Computed values

CsCl-type CsAu by PBEsol -> birefringence (extraordinary less ordinary index) 0.000
V4Co4Si3Ge (P-43m) by PBEsol -> birefringence (extraordinary less ordinary index) 0.000
V4Co4SiGe3 (P-43m) by PBEsol -> birefringence (extraordinary less ordinary index) 0.000
Zr4Rh4Sb3As (P-43m) by PBEsol -> birefringence (extraordinary less ordinary index) 0.000
Al2InSi3C3N3 (P31m) by PBEsol (remark: doubtful: two programs disagree under PBEsol) -> birefringence (extraordinary less ordinary index) 0.043